First-principles data

At the LAK with a full core hole on r2SCAN geometries level, an O atom (neighbours Zn at 1.88 Å (which has 3 O), Zn at 2.00 Å (4 O), Zn at 2.03 Å (4 O), Zn at 2.06 Å (5 O)) in underdense amorphous InGaZnO4 of density 5.24 g/cm³ (no defects, quench #5, broadening = 1 eV, energy calibrated to expt. ZnO peak) (remark: such values missed their lab check; a learned potential made the glass) shows an onset of the O K-edge absorption (where the cross-section reaches 0.25 Mb) of 531.54 eV, a centroid of the O K-edge absorption (over 528 to 548 eV) of 538.43 eV, a peak energy of the O K-edge absorption (1st of 4 peaks) of 534.3 eV, a peak energy of the O K-edge absorption (2nd of 4 peaks) of 537.3 eV, a peak energy of the O K-edge absorption (3rd of 4 peaks) of 539.1 eV and a peak energy of the O K-edge absorption (4th of 4 peaks) of 543.9 eV. At the r2SCAN-D4/SMD//B3LYP-D4 level, the reaction of SiF3-N(SiH3)2 (Si3N4 cluster model) with two HF in water to break the Si–N bond (associative mechanism, not the lowest pathway located, 3 additional explicit waters, preformed etchant complex at 1 mol/L) (remark: this method missed its lab check; ωB97M-V's Si-N barriers are far below those from measured etch rates) shows a Gibbs energy barrier at 25 °C (largest rise from the reactants or any minimum reached first) of 32.8 kJ/mol. According to r2SCAN with a full core hole, an O atom (neighbours In at 2.08 Å (which has 5 O), In at 2.12 Å (3 O), In at 2.15 Å (6 O); 2.79 Å from the defect) at an O vacancy (charge 0; the missing O was bonded to 3 In; nearest metals In at 1.8 Å, In at 2.0 Å, In at 2.6 Å, In at 3.5 Å and In at 3.8 Å) in a-In2O3 (1 eV smearing, energy calibration from the experimental ZnO peak position) (remark: such values missed their lab check; a learned potential made the glass; the structure isn't a minimum in HSE06) has an onset of the O K-edge absorption (where the cross-section reaches 0.25 Mb) of 530.87 eV, a centroid of the O K-edge absorption (over 528 to 548 eV) of 538.01 eV, a peak energy of the O K-edge absorption (1st of 2 peaks) of 532.9 eV and a peak energy of the O K-edge absorption (2nd of 2 peaks) of 537.1 eV. At the r2SCAN+rVV10 level, the band of the C-C stretch of CH3 bonded to C (mixed with the N-C stretch of CH2 bonded to C and N; the lower in wavenumber of 2 such; one mode per cell) at the reacting site after the step O-H* + (O)2Hf(NEtMe)2* → (O)3Hf(NEtMe)* + HNEtMe (earlier: Hf(NEtMe)4 binds at O-H and loses NEtMe as HNEtMe, then the grafted group loses NEtMe as HNEtMe to another O-H) on a-SiO2 surface at a coverage of 4.1 OH/nm² (slab model with a cell area of 1.5 nm²) (remark: one small patch, and a learned potential made the glass; the product may have lower forms) shows a mean length of the stretching bonds of 1.522 Å, a Cartesian force constant between the bond's two atoms (along the bond) of 18.0 eV/Å² and a share of the named motion in the band of 28 %. According to r²SCAN, an In atom (bonded to 5 O; to 6 O without the defect; 2.48 Å from the defect) at an O vacancy (charge 0; the missing O was bonded to 2 In and 2 Ga; nearest metals Ga at 1.6 Å, In at 1.8 Å, In at 2.5 Å, Ga at 2.8 Å and Zn at 2.9 Å) in amorphous In-Ga-Zn oxide (In:Ga:Zn = 2:3:1) (remark: not checked against measurements; a learned potential made the glass; with the core hole its sign may differ) has an initial-state In 1s binding-energy shift (relative to its element's mean in the defect-free film) of 0.82 eV and an initial-state In 1s binding-energy shift (relative to the same atom without the defect) of 0.84 eV. According to PBE0-D3(BJ)//ωB97X-D3(BJ), the homogeneous gas reaction SiH2I2 + SiHCl → SiH2ClSiHI2 (bond insertion) (remark: the same calculation in ωB97M-V missed its lab check on activation energies) has an activation enthalpy at 298 K (from separated reactants, singlet path) of -30.8 kJ/mol. According to RPBE on r2SCAN geometries, rhodium diffusion by exchange with a vacancy in TiTaN2 [I41/amd] (alloy with ordered site occupancy, diffusing atom at a N lattice site, forming a pair with a missing N atom) (remark: not checked against measurements; activation energies built on it missed their lab check) has a migration barrier (in all three dimensions) of 2.40 eV and a top of the highest hop in which the guest moves (above the lowest guest-vacancy pair) of 1.10 eV. According to HSE06, a near-interface H_i at the In0.5Ga0.5As(110)/Al2O3 interface (0.2 Å into the amorphous Al2O3 from interface 2, the lower (110) face of In0.5Ga0.5As against Al2O3, bonded to 1 As at charge +1, bonded to 1 Al + 1 Ga at charge -1) (remark: one site in one model) has a net spin moment (charge state -1) of 0.00 μB, a length of the H atom's shortest bond, to Al (charge state -1) of 1.673 Å and an intrinsic atomic orbital (IAO) charge of the H atom (charge state -1) of -0.20 e. According to r2SCAN ΔSCF on r2SCAN+rVV10 geometries, a Br atom (bonded to O of the surface) of reacted Br2 (split into Br (on Hf) and Br (on O)) on pristine (-111) facet of m-HfO2 (surface coverage 0.76 nm⁻²) (remark: not checked against measurements; other products may be lower) has an initial-state part of the Br 3d5/2 shift (relative to Br bonded to Br in gaseous Br2) of 0.15 eV. At the HSE06 level, Mg on Al's site next to Zr on Al's site in α-Al2O3 [R-3c] (in its lowest form at each charge) (remark: not checked against measurements) shows a relaxation volume (charge +1, Fermi level at the valence band top) of 15.5 Å³ and a relaxation volume (charge +1, Fermi level at the conduction band bottom) of 23.7 Å³. According to BEEF-vdW on rev-vdW-DF2 geometries, an ordered monolayer of the alcohol C4H10O (R-OH → RO* + ½ H2, R = butyl) on bare Ir(111) (remark: not checked against measurements; a thicker slab probably binds a little more strongly; a small difference, which magnifies errors) has a reaction energy per added molecule (on going from 3.93 to 4.49 per nm², negative if favourable) of 0.1 eV and a reaction energy per added molecule (on going from 4.49 to 5.24 per nm², negative if favourable) of 0.0 eV. At the DD-r2SCAN level, the zinc-vacancy pair (Zn_Al–Va_Al) in AlN (global-minimum configuration found for each charge state) (remark: the spin is unsure; the pair may not be bound; its two charges lie on unlike sites or axes; not checked against measurements) shows a transition level above valence band (-1/-2) of 2.85 eV, a pressure coefficient of the transition level's height above the valence band (-1/-2) of 3 meV/GPa and a pressure coefficient of the transition level's depth below the conduction band (-1/-2) of 41 meV/GPa. At the RPBE-D3//r2SCAN+rVV10 level, AlMeCl2 adsorbed on Si(111), with one H on each top Si atom (coverage 0.87 per nm², intact) (remark: not checked against measurements; counts from the monomer, though the vapour can be largely dimers) shows an adsorption energy (negative if bound) of -0.52 eV. At the r2SCAN-D4//ωB97X-D3(BJ) level, the gas-phase protolysis SiH(CH3)3 + CH3SH → SiH(CH3)2(SCH3) + CH4 shows a reaction enthalpy at 298 K of -66.2 kJ/mol. According to PBEsol on HSE06 geometries, a chromium-on-zirconium substitution (Cr_Zr) in monoclinic ZrO2 [P21/c] (charge 0, spin 1, about C1 symmetry, nucleus: Zr with 7 O at 2.04 to 2.28 Å, 3.1 Å from the atom with the most spin) (remark: hardly checked against measurements for such a metal; the isotropic part is numerically unsure by about 3 MHz; the isotropic part lacks core polarization) has an isotropic ⁹¹Zr hyperfine coupling a of -11.7 MHz. At the r2SCAN+rVV10 level, Sb_5 on TiN(111):F, with F in all sites of the next N layer (lowest-energy non-flat-lying structure) (remark: an idealized termination) shows a shortest Sb-Sb distance within the cluster of 2.80 Å, a shortest distance to a surface F atom of 3.39 Å, a net Bader charge on the cluster of 0.10 e, a net Hirshfeld spin moment on the cluster of 1.0 μB and an adhesion energy against the free cluster frozen in this shape (positive if bound) of 0.58 eV. At the PBEsol at r2SCAN's lattice level, the phosphorus-vacancy pair (P_Si–Va_O) in HfSiO4 [I41/amd] (charge -3, C1 symmetry, local vibrational mode: the only one, mainly a stretch of O-P, in a phonon gap) (remark: its lab check passed, but had no case like this; may lie within the host's longitudinal optical band) shows a harmonic wavenumber of 691 cm-1. According to HSE06 ΔSCF on r2SCAN+rVV10 geometries, a Cl atom (bonded to Hf) of intact adsorbed HfCl4 on adsorbate-free hexagonal La2O3(0001) (surface coverage 0.83 nm⁻²) (remark: not checked against measurements; a little less sure, as it converged slowly) has a core-level Cl 2p3/2 binding-energy shift (relative to Cl bonded to Hf in gaseous HfCl4) of -2.78 eV. At the HISS level, Ge on Hf's site in HfZrO4 [Pc] (net spin 1 μB at charge +1 and 0 μB at charge 0) (remark: the carrier changes its orbital on the way; the host also self-traps holes; such barriers missed their lab check, and real ones can be far lower) shows a Marcus capture barrier (hole capture at charge 0) of 0.02 eV. At the r²SCAN level, SiC [P63mc] (wurtzite structure, in shear on (0001) along [1-100], other stresses relaxed) shows a strain normal to the plane (at 21% shear strain) of 0.4 %, a strain normal to the plane (at 24.5% shear strain) of 0.5 %, a strain normal to the plane (at 28% shear strain) of 0.5 %, a strain normal to the plane (at 31.5% shear strain) of 0.6 %, a strain normal to the plane (at 33.2% shear strain) of 0.7 % and a strain normal to the plane (at 35% shear strain) of 0.7 %. At the RPBE ΔSCF on r2SCAN+rVV10 geometries level, an N atom (bonded to N, and to 3 Al of the surface) of intact adsorbed N2O on uncovered (111) face of aluminum (surface coverage 0.91 nm⁻²) (remark: its lab check passed, but had no case like this; at best metastable, as a reacted form is lower) shows a core-level N 1s binding energy (from the Fermi level, calibrated to one measured line) of 397.94 eV. At the rev-vdW-DF2 level, atomic S on the N-terminated ε-TaN(10-11) surface (1.2 S atoms/nm², most stable site) shows a largest displacement of a host atom of 0.11 Å and a strain energy of the host lattice of 0.19 eV. According to r2SCAN on r2SCAN+rVV10 geometries, a C atom (bonded to O and 2 C; one of 2 alike) of intact adsorbed acetylacetone (enol) on bare (110) face of In0.5Ga0.5As (surface coverage 0.69 nm⁻²) (remark: the alloy is an ordered stand-in; less sure, as electrons probably drifted into a level that the hole pulls down) has a Bader charge of C (with the core hole, counting its charge) of -0.51 e and an adsorbate's gain of Bader electrons with the core hole (which overstates the charge transfer) of 0.66. At the rev-vdW-DF2 level, CH2CHCH2* + O* -> CH2CCH2* + OH* on Pt (111) (remark: not checked against measurements) shows a reaction energy (each species adsorbed separately) of 0.23 eV. According to rev-vdW-DF2 with HSE06 band edges, interstitial K in MgZn3Se4 [P-43m] (an ordered alloy, with the pure elements as reservoirs) (remark: a lower state may be missing; not checked against measurements) has a formation energy with Fermi level in mid gap of 0.89 eV and a most stable charge with Fermi level in mid gap of 1 e. According to r2SCAN+rVV10, an SnS-type monolayer of SnGeSeTe (Ge and Se above, Sn and Te below) (in a form that is relaxed from a start with the two planes slid opposite ways, and the metals close together between the chalcogens, on the polar form's lattice) (remark: not checked against measurements; the gap closes away from the polar form, so it's sensitive to the k-mesh) has an energy relative to the polar form of -126.78 meV per 4-atom cell. At the r²SCAN level, an extra Ni atom in organosilicate glass (SiCOH) with one methyl group to each Si (charge 0, mean over cells) (remark: not checked against measurements; the glass is a bond-switching model) shows a barrier to migrate 10 Å from its lowest site of 1.34 eV. According to rev-vdW-DF2, Pt(PF3)2 adsorbed on Si-terminated PtSi(011) (axes b < a < c) precovered with 10.1 Si per nm² (1.58 nm² cell) has a net Bader charge on the adsorbate of -0.83 e, a work function change on adsorption of 0.13 eV and a highest harmonic wavenumber of the adsorbate of 853 cm-1. At the r2SCAN ΔSCF level, Cl on S's site next to a vacancy of Mo in 2H-MoS2 [P63/mmc] (2H polytype, at the measured lattice, charge -3, atom: S with 2 Mo at 2.35 to 2.36 Å, 2.5 Å from the defect) (remark: such values missed their lab check, which had only other elements) shows a core-level S 2p binding-energy shift (relative to the perfect crystal) of -2.41 eV, an initial-state part of the S 2p shift (relative to the perfect crystal) of -2.15 eV and a final-state (screening) part of the S 2p shift (relative to the perfect crystal) of -0.26 eV. According to rev-vdW-DF2 on r2SCAN+rVV10 geometries, one NH3 molecule in GeS2 (amorphous) (at the migration bottleneck of one glass model, centred 2.67 Å from the nearest atom before gas insertion, tightest contact 2.60 Å from guest H to host S) (remark: not checked against measurements; a learned potential made the glass; one of the path's saddles is unconfirmed, so the barrier may be too low; a lower path may be missing) has a barrier to permeation (highest point of the easiest path through the glass, relative to the free gas) of 0.00 eV and a barrier to diffusion (highest point of the easiest path through the glass, relative to the lowest site) of 1.13 eV. At the r2SCAN-D4/SMD//B3LYP-D4 level, hydrolysis of Si-O in the Si(OH)2-O linkage of the Si(OH)2O(SiH2O) ring (cluster model of strained SiO2) by water with NH3 assisting, in aqueous solution (3 additional explicit H₂O, etchant at 1 mol L⁻¹, associative reaction path) (remark: this method missed its lab check) shows a Gibbs energy of the reactant complex relative to the separated reactants (25 °C) of -5.4 kJ/mol, a Gibbs energy of the first transition state relative to the separated reactants (Si-O forms and H transfer, 25 °C) of 15.3 kJ/mol, a Gibbs energy of the intermediate relative to the separated reactants (adduct, 25 °C) of -33.2 kJ/mol, a Gibbs energy of the second transition state relative to the separated reactants (Si-O breaks, 25 °C) of -27.7 kJ/mol and a Gibbs energy of the product complex relative to the separated reactants (25 °C) of -96.0 kJ/mol. At the r2SCAN ΔSCF level, an Al atom (bonded to 4 O at 1.83 to 1.92 Å and 1 W at 3.22 Å; 2.0 Å from the defect's centre; 2.8 Å into the amorphous Al2O3 from the electrode's outer plane) at an O vacancy (1.4 Å outside the electrode's outer plane) in a stack of W(110)/a-Al2O3/W(110) stack with 6.2 extra O atoms per nm² (remark: atoms' shifts narrowly missed their lab check; one small model of the interface; the stack has a lower, rebuilt form; the oxide's binding energies are probably too high) shows a core-level Al 2p binding energy (from the Fermi level, calibrated to one measured line) of 74.54 eV.